Task: estimate the PET-OMat-S (machine-learned potential) result for GaY4PS2 (No. 10).
Answer: lowest q = 0 optical phonon frequency ν$_{opt}$ (minus sign if imaginary) 96.07 cm⁻¹

Task: estimate the hybrid DFT (HSE06) result for orthorhombic AgMgCuS$_{2}$ (Pccm) (at 1.5 GPa).
Answer: lowest q = 0 optical phonon frequency ν$_{opt}$ (minus sign if imaginary) 30.79 cm⁻¹

Q: What does DFT (PBEsol) give for tetragonal AgZn$_{2}$AlS$_{4}$ (I$\bar{4}$2m) (on the lattice of NaZn2AlS4)?
A: The lowest q = 0 optical phonon frequency ν$_{opt}$ (minus sign if imaginary) is 59.25 cm⁻¹, the direction-averaged optical dielectric constant is 6.198, the long-wavelength index of refraction (isotropic average) is 2.490 and the signed birefringence (n$_{ε}$ − n$_{ω}$) is -0.073.

Q: What does DFT (r2SCAN) give for tetragonal YAu$_{2}$Ge$_{2}$ (I4/mmm)?
A: The lowest q = 0 optical phonon frequency ν$_{opt}$ (minus sign if imaginary) is 15.69 cm⁻¹.

Task: estimate the PET-OMAD-S (machine-learned potential) result for cubic SrZn$_{5}$ (F$\bar{4}$3m).
Answer: lowest q = 0 optical phonon frequency ν$_{opt}$ (minus sign if imaginary) 68.27 cm⁻¹

Task: estimate the PET-OMat-S (machine-learned potential) result for cubic NbNi$_{5}$ (F$\bar{4}$3m) (at 2 GPa).
Answer: lowest q = 0 optical phonon frequency ν$_{opt}$ (minus sign if imaginary) 75.95 cm⁻¹

Task: estimate the SevenNet-0 (machine-learned potential) result for CdGaSbTe (R3m) (+2.25% biaxial strain in the (0001) plane, other dimensions held).
Answer: lowest q = 0 optical phonon frequency ν$_{opt}$ (minus sign if imaginary) 36.97 cm⁻¹

Q: What does DFT (r2SCAN) give for YTlGeI6 (P312)?
A: The lowest q = 0 optical phonon frequency ν$_{opt}$ (minus sign if imaginary) is 18.78 cm⁻¹, the direction-averaged optical dielectric constant is 4.891, the long-wavelength index of refraction (isotropic average) is 2.212 and the signed birefringence (n$_{ε}$ − n$_{ω}$) is -0.129.

Q: What does rVV10 give for Cl (P21/c)?
A: The lowest q = 0 optical phonon frequency ν$_{opt}$ (minus sign if imaginary) is 63.70 cm⁻¹.

Q: What does DFT (PBEsol) give for Mg2Hg2S3Se (R3m) (on the lattice of Mg2Cd2S3Se)?
A: The lowest q = 0 optical phonon frequency ν$_{opt}$ (minus sign if imaginary) is 18.75 cm⁻¹.

Q: What does DFT (r2SCAN) give for tetragonal VCuPd$_{2}$ (I$\bar{4}$m2)?
A: The lowest q = 0 optical phonon frequency ν$_{opt}$ (minus sign if imaginary) is 160.2 cm⁻¹.

Q: What does DFT (PBEsol) give for Ca2Sn2GeP (P4mm)?
A: The lowest q = 0 optical phonon frequency ν$_{opt}$ (minus sign if imaginary) is 41.71 cm⁻¹.